Calculated properties

formula	case	functional	remark	result
PH3 adsorbed on Ge(100)-(2×1) with one SH and one H per dimer, all SH on the same side of the row	coverage 0.78 × 10¹⁴ cm⁻², molecular state	r2SCAN+rVV10	not checked against measurements	adsorption energy (negative if bound) -0.23 eV
HI adsorbed on Al-terminated Al3Ti(110) precovered with 6.4 I per nm²	1.4 nm² cell	RPBE//rev-vdW-DF2	the same calculation in rev-vdW-DF2 missed its lab check on clean surfaces; the layer has a lower arrangement that the search missed	adsorption energy (negative if bound) 0.06 eV
GaMe3 adsorbed on GaN(0001), with three Cl for every four top Ga atoms	coverage 0.95 × 10¹⁴ cm⁻², molecular state	RPBE-D3//r2SCAN+rVV10	not checked against measurements; partly dissociated, with a bond stretched by over 18%; the slab has an unscreened polarization field; at best metastable, as a reacted form is lower in r2SCAN+rVV10; a bond of the surface opens	adsorption energy (negative if bound) -0.52 eV
B2H6 adsorbed on bare In0.5Ga0.5As(110)	coverage 0.69 per nm², intact	HSE06-D3//r2SCAN+rVV10	the same calculation in r2SCAN+rVV10 missed its lab check; the alloy is an ordered stand-in	adsorption energy (negative if bound) -0.43 eV
(CH3)2NNH2 adsorbed on Mo(110) already carrying 4.5 N(CH3)2 adsorbates per square nanometre	periodic surface cell of 1.12 square nanometres	optB88-vdW//rev-vdW-DF2	the same calculation in rev-vdW-DF2 missed its lab check on clean surfaces; the layer rearranges into a higher form than its reference, and a lower one may exist	adsorption energy (negative if bound) -0.61 eV; change in adsorption energy from the clean surface (positive if weaker) 1.19 eV
adsorbed Cl atom on AlCl-precovered Rh(111), AlCl precoverage 9.9 × 10¹⁴ cm⁻²	periodic surface cell of 1.01 square nanometres	RPBE//rev-vdW-DF2	the same calculation in rev-vdW-DF2 missed its lab check on clean surfaces; the layer rearranges into a higher form than its reference, and a lower one may exist	adsorption energy (negative if bound) -0.76 eV; change in adsorption energy from the clean surface (positive if weaker) 2.19 eV
Si2H6 adsorbed on Ni/Si-terminated NiSi(111) precovered with 1.9 (EtCp) per nm²	1.54 nm² cell	optB88-vdW//rev-vdW-DF2	the same calculation in rev-vdW-DF2 missed its lab check on clean surfaces	adsorption energy (negative if bound) -0.60 eV
SiH3(NMe2) adsorbed on Si(111), with one F on each top Si atom	coverage 0.87 × 10¹⁴ cm⁻², molecular state	rev-vdW-DF2//r2SCAN+rVV10	not checked against measurements; an idealized termination	adsorption energy (negative if bound) -0.37 eV
acetylacetone (enol) adsorbed on α-quartz SiO2(0001) with 9.7 F per nm²	coverage 0.70 × 10¹⁴ cm⁻², molecular state	r2SCAN+rVV10	not checked against measurements	adsorption energy (negative if bound) -0.44 eV
Si2H6 adsorption on chlorinated monoclinic HfO2(-111) bearing 2.3 μ1-Cl and 6.9 μ2-Cl per nm²	coverage 0.76 × 10¹⁴ cm⁻², molecular state	RPBE-D3//r2SCAN+rVV10	not checked against measurements	adsorption energy (negative if bound) -0.31 eV
RuF5* on Al-terminated RuAl(100) precovered by C2H5* at 4.7 nm⁻²	periodic surface cell of 1.07 square nanometres	optB88-vdW//rev-vdW-DF2	the same calculation in rev-vdW-DF2 missed its lab check on clean surfaces; the layer rearranges into a higher form than its reference, and a lower one may exist; it may split as it lands	adsorption energy (negative if bound) -8.12 eV; change in adsorption energy from the clean surface (positive if weaker) 1.08 eV
trisilylamine adsorbed on fluorinated bixbyite In2O3(111), with 3.4 bridging F per nm²	coverage 0.56 per nm², intact	ωB97M-V//r2SCAN+rVV10	not checked against measurements; at best metastable, as a reacted form is lower in r2SCAN+rVV10; a bond of the surface opens	adsorption energy (negative if bound) -1.23 eV
CH3OH adsorbed on Ru(0001) with an F precoverage of 11.8 nm⁻²	periodic surface cell of 1.02 square nanometres	r2SCAN+rVV10//rev-vdW-DF2	the same calculation in rev-vdW-DF2 missed its lab check on clean surfaces	adsorption energy (negative if bound) -1.51 eV; change in adsorption energy from the clean surface (positive if weaker) -0.59 eV
OH adsorbed on GaAs(110), with one OH on each top Ga and one H on each top As	coverage 0.74 × 10¹⁴ cm⁻², molecular state	RPBE-D3//r2SCAN+rVV10	not checked against measurements; the surface is metastable, as it has a lower form; at best metastable, as a reacted form is lower in r2SCAN+rVV10; a bond of the surface opens	adsorption energy (negative if bound) -1.60 eV
aniline adsorbed on hydroxylated tetragonal SrTiO3(001), SrO-ended, with 3.3 OH that bridge two Sr and 3.3 lattice OH per nm²	coverage 0.83 × 10¹⁴ cm⁻², molecular state	HSE06-D3//r2SCAN+rVV10	not checked against measurements; the real surface's reconstruction is left out; the surface is metastable, as it has a lower form; a bond of the surface opens	adsorption energy (negative if bound) -1.18 eV
Co(CO)3(NO) on the Co/Si-terminated (100) surface of CoSi at an initial CH3 coverage of 5.1 nm⁻²	periodic surface cell of 1.17 square nanometres	r2SCAN+rVV10//rev-vdW-DF2	the same calculation in rev-vdW-DF2 missed its lab check on clean surfaces; the surface itself rearranges; the layer rearranges into a higher form than its reference, and a lower one may exist; an adsorbed state may be short-lived; the slab's lower magnetic state isn't used	adsorption energy (negative if bound) -2.56 eV
Ir(111) precovered with 7.4 O/nm² and bearing adsorbed Ir(C2H4)2(acac)	1.61 nm² cell, acac: acetylacetonate	RPBE//rev-vdW-DF2	the same calculation in rev-vdW-DF2 missed its lab check on clean surfaces	adsorption energy (negative if bound) 1.66 eV
adsorbed cyclo[CH2CH2CH2CH2CH2CH2CH2CH2] on η2-phase CuAl(001) with Al/Cu termination (lattice axes ordered b < c < a)	-	rev-vdW-DF2	this method missed its lab check	adsorption energy (negative if bound) -0.58 eV; formation energy (against CH4(g) and H2(g)) 4.89 eV
MoO2Cl2 adsorbed on fluorinated bixbyite Y2O3(111) with 9.3 F per nm²	coverage 0.52 × 10¹⁴ cm⁻², molecular state	ωB97M-V//r2SCAN+rVV10	not checked against measurements; one of several forms of this termination	adsorption energy (negative if bound) -2.19 eV
H2* on Al-terminated θ-CuAl2(001) with 6.8 I* per nm² already present	periodic surface cell of 1.46 square nanometres	RPBE//rev-vdW-DF2	the same calculation in rev-vdW-DF2 missed its lab check on clean surfaces	adsorption energy (negative if bound) 0.01 eV; change in adsorption energy from the clean surface (positive if weaker) 0.00 eV
Al(CH3)3 on NiAl(110) (Al/Ni termination) precovered by 1-dimethylamino-2-propoxide at 1.2 per nm²	1.64 nm² cell, dmap: 1-dimethylamino-2-propoxide	r2SCAN+rVV10//rev-vdW-DF2	the same calculation in rev-vdW-DF2 missed its lab check on clean surfaces; the layer rearranges into a lower form than its reference; the search may have missed a lower arrangement of the layer	adsorption energy (negative if bound) -1.12 eV
Pt(111) with adsorbed ZnF2	-	r2SCAN+rVV10//rev-vdW-DF2	the same calculation in rev-vdW-DF2 missed its lab check	adsorption energy (negative if bound) -1.49 eV; formation energy (against Zn(s), HF(g) and H2(g)) -0.91 eV
MoO2Br adsorbed on Si-terminated Mo3Si(110) precovered with 11.8 O per nm²	1.35 nm² cell	optB88-vdW//rev-vdW-DF2	the same calculation in rev-vdW-DF2 missed its lab check on clean surfaces; the surface itself rearranges; the layer rearranges into a higher form than its reference, and a lower one may exist; the layer has a lower arrangement that the search missed	adsorption energy (negative if bound) -3.88 eV
adsorbed Cl atom on the Si-terminated NbSi2(10-12) surface precovered with 3.9 SiCl/nm²	periodic surface cell of 1.53 square nanometres	RPBE//rev-vdW-DF2	the same calculation in rev-vdW-DF2 missed its lab check on clean surfaces	adsorption energy (negative if bound) -2.77 eV; change in adsorption energy from the clean surface (positive if weaker) 0.46 eV
SiH3(NMe2) adsorbed on AlN(0001), with three F for every four top Al atoms	coverage 1.00 × 10¹⁴ cm⁻², molecular state	RPBE-D3//r2SCAN+rVV10	not checked against measurements; the slab has an unscreened polarization field; a bond of the surface opens	adsorption energy (negative if bound) -1.89 eV
Sc(acac)3 adsorbed on Al/Sc-terminated Al3Sc(111) precovered with 10.3 Sc per nm²	2.03 nm² cell, acac: acetylacetonate	optB88-vdW//rev-vdW-DF2	the same calculation in rev-vdW-DF2 missed its lab check on clean surfaces; the surface itself rearranges; it may split as it lands	adsorption energy (negative if bound) -11.99 eV
I adatom on Ni-terminated δ-Ni2Si(100) (b < a < c setting) with 15.3 Si nm⁻² preadsorbed	periodic surface cell of 1.05 square nanometres	rev-vdW-DF2	this method missed its lab check on clean surfaces	adsorption energy (negative if bound) -2.55 eV; change in adsorption energy from the clean surface (positive if weaker) 0.56 eV
CH2CCH2* on Si-terminated NiSi2(111) precovered by CH3* at 5.2 nm⁻²	periodic surface cell of 1.15 square nanometres	r2SCAN+rVV10//rev-vdW-DF2	the same calculation in rev-vdW-DF2 missed its lab check on clean surfaces	adsorption energy (negative if bound) -1.84 eV; change in adsorption energy from the clean surface (positive if weaker) 0.48 eV
atomic Br adsorbed on Si-terminated TaSi2(10-12) precovered with 3.9 Cl per nm²	1.53 nm² cell	r2SCAN+rVV10//rev-vdW-DF2	the same calculation in rev-vdW-DF2 missed its lab check on clean surfaces	adsorption energy (negative if bound) -3.23 eV; change in adsorption energy from the clean surface (positive if weaker) 0.05 eV
H2O2 adsorbate on a bare β-Si3N4(0001) slab	coverage 0.67 × 10¹⁴ cm⁻², molecular state	RPBE-D3//r2SCAN+rVV10	not checked against measurements; the surface is metastable, as it has a lower form; at best metastable, as a reacted form is lower in r2SCAN+rVV10	adsorption energy (negative if bound) -1.62 eV
BCl3 on hydroxylated m-ZrO2(-111) (2.3 terminal OH, 2.3 bridging OH, 2.3 H2O per nm²)	coverage 0.75 × 10¹⁴ cm⁻², molecular state	r2SCAN+rVV10	not checked against measurements; a bond of the surface opens	adsorption energy (negative if bound) -2.16 eV
CH3CHCH2 on the Al/Co-terminated (110) surface of CoAl at an initial AlCl coverage of 6.6 nm⁻²	periodic surface cell of 0.91 square nanometres	r2SCAN+rVV10//rev-vdW-DF2	the same calculation in rev-vdW-DF2 missed its lab check on clean surfaces; the slab's lower magnetic state isn't used	adsorption energy (negative if bound) -0.70 eV; change in adsorption energy from the clean surface (positive if weaker) 0.97 eV